First-principles data

According to HSE06 on r2SCAN+rVV10 geometries, polar orthorhombic ZrO2 (space group 29) with cation-site Y at 6.25% and compensating O vacancies on 1.56% of the O sublattice ((111) film biaxially strained by +1%, one Zr30Y2O63 SQS, P reversal in 32 f.u., lowest path found, path unconstrained) has a calculated energy band gap (at the transition state) of 5.16 eV. According to HSE06, monoclinic (P21/c) HfO2 with In on 6.25% of the cation sites and Ta on 6.25% of the cation sites (stress-free, one quasi-random Hf28In2Ta2O64 cell) (remark: not checked against measurements) has a calculated energy band gap (counting any defect levels) of 5.25 eV. At the HSE06 on r2SCAN+rVV10 geometries level, the ilmenite phase of CdHfO3 (unstressed R-3 structure) (remark: not checked against measurements; the ilmenite-type cell's phonons weren't tested) shows a calculated energy band gap of 4.65 eV. According to LDA, antipolar orthorhombic Pbca HfO2 (in-plane lattice fixed to the polar phase's (111) plane at -1% biaxial strain, most stable orientation of this phase) (remark: not checked against measurements) has a calculated energy band gap of 4.30 eV. At the LDA level, cerium-doped HfO2, antipolar orthorhombic phase (Pbca), dopant concentration 6.25% of cation sites (film constrained in plane to the (111) net of the polar phase, biaxially strained by +2%, own lowest-energy orientation, alloy modeled by one Hf30Ce2O64 SQS) (remark: not checked against measurements) shows a calculated energy band gap (counting any defect levels) of 2.15 eV. According to HSE06 on r2SCAN+rVV10 geometries, Ca-doped zincblende Al0.75Sc0.25N (6.25% cation substitution) with charge-compensating vacancies on 2.08% of the N sites (relaxed lattice parameters and positions (zero stress), one Al33Sc12Ca3N47 SQS, no configurational averaging) (remark: this method missed its lab check) has a calculated energy band gap (counting any defect levels) of 2.19 eV. According to HSE06 on r2SCAN+rVV10 geometries, the tetragonal (P42/nmc) phase of ZrO2 doped with Mg on 3.12% of cation sites, with 1.56% of the O sites vacant for charge compensation (relaxed lattice parameters and positions (zero stress), one Zr31MgO63 SQS, no configurational averaging) (remark: not checked against measurements) has a calculated energy band gap (counting any defect levels) of 5.62 eV. At the DD-PBE0 on r2SCAN+rVV10 geometries level, rutile TiO2 with 1 Zn for Ti and 2 Ta for Ti in 8 formula units (lowest arrangement found, stress-free, space group Imm2) (remark: not checked against measurements) shows a calculated energy band gap of 3.39 eV.